{"formula": "Pb2SSe", "sg": "I41/amd, tetragonal", "case": "external pressure of 2 GPa", "xc": "hybrid DFT (HSE06)", "remark": "without LO-TO splitting", "maximum zone-center phonon frequency (no LO-TO splitting) [1/cm]": 185}